Simulation summary

compound; symmetry; method; calculated band gap [eV]
Ga1 In3 O6; R3; MS2; 1.58